Simulation summary

Task: estimate the r2SCAN result for a sheet of TiSnTeSSe2.
Answer: conduction band minimum below the vacuum level 5.59 eV